Calculated properties

- m-ZrO2, N_O-Ta_Zr complex, global-minimum configuration found for each charge state: DD-r2SCAN (remark: not checked against measurements) relaxation volume at charge -1, Fermi level at the top of the valence band 1.6 Å³, defect relaxation volume in charge state -1 at EF = E_CBM 1.3 Å³
- a-GaZnO (Ga:Zn = 1:5), O atom (of a hydroxyl; neighbours Ga at 1.87 Å (which has 4 O), Zn at 2.16 Å (5 O); H at 0.971 Å; 0.97 Å from the defect) at interstitial H (charge -1; as a hydroxyl; nearest metals Ga at 2.3 Å, Zn at 2.6 Å, Zn at 2.7 Å, Ga at 2.7 Å and Ga at 3.4 Å): HSE06 on r2SCAN geometries (remark: such values missed their lab check; a learned potential made the glass; metals trap two of the electrons, and in HSE06 such forms are almost never as stable as charge +1) ¹⁷O quadrupolar coupling constant C_Q -6.69 MHz, asymmetry parameter η of the electric field gradient tensor 0.52
- B1 MgO, Pd_Mg center, spin-polarized, total moment 1 μB at charge state -1 and 0 μB at charge state -2: DD-r2SCAN (remark: such values missed their lab check) FWHM at 0 K of the luminescence from hole capture by a centre of charge -2 0.63 eV
- t-phase HfO2 (P42/nmc) with 6.25% Y (cation-site basis) and 1.56% compensating O vacancies (O-site basis), on a (111) polar-phase template at -1% epitaxial strain, in its own energetically favored orientation, one Hf30Y2O63 quasirandom configuration: DFT (LDA) (remark: the same calculation in r2SCAN+rVV10 missed its lab check; the tetragonal cell is distorted, and is tetragonal only on average) relative energy with respect to the ferroelectric Pca2_1 film 22.5 meV per formula unit
- Cd-substituted wurtzite ZnO (8.33% cation-site substitution), (0001)-oriented film at -1% biaxial strain, single Zn44Cd4O48 special quasirandom structure: DFT-PBEsol (remark: the same calculation in HSE06 missed its lab check) calculated bandgap energy (counting any defect levels) 0.6 eV
- NiCp(NO) adsorbed on Si-terminated NiSi2(111) precovered with 7.8 Cl per nm², simulation cell of 1.15 nm² in the surface plane: rev-vdW-DF2 (remark: an adsorbed state may be short-lived) total net Bader charge summed over the adsorbate atoms 0.08 e, ΔΦ_ads -0.42 eV, ω_max of the adsorbate (harmonic) 3162 cm⁻¹
- Cu2O [Pn-3m, #224], Va_O-H_i complex, global-minimum configuration found for each charge state: DFT-r2SCAN (remark: not checked against measurements) relaxation volume at charge -1, Fermi level at the top of the valence band -17.8 Å³, defect relaxation volume in charge state -1 at EF = E_CBM -20.7 Å³, (dE_f/dε_∥)_min over orientations, (001) biaxial strain, tension positive, q = -1, EF = E_VBM 21 meV/%, largest (most positive) strain derivative of the formation energy among defect orientations, (001) biaxial tension, charge state -1, Fermi level at the valence band maximum 64 meV/%, strain derivative of the defect formation energy for uniaxial stress along [110] (tensile strain positive), charge state -1, EF at the VBM, minimum over defect orientations 1 meV/%, maximum strain derivative of the defect formation energy over orientations, uniaxial tension along [110], charge state -1, Fermi level at the VBM 25 meV/%
- amorphous Ga-Zn oxide (Ga:Zn = 2:1), O atom (neighbours Ga at 1.82 Å (which has 4 O), Ga at 1.95 Å (5 O), Zn at 1.98 Å (4 O)), defect-free, quenched sample 4, 1 eV broadening, energy scale calibrated to ZnO's measured peak: r2SCAN with a full core hole (remark: such values missed their lab check; a learned potential made the glass) O K-edge absorption threshold (taken at a cross-section of 0.25 Mb) 532.15 eV, centroid energy of the O K-edge absorption spectrum between 528 and 548 eV 538.82 eV, energy of the 1st of 2 peaks in the oxygen K-edge X-ray absorption spectrum 534.0 eV, energy of the 2nd of 2 peaks in the O K-edge XANES 541.4 eV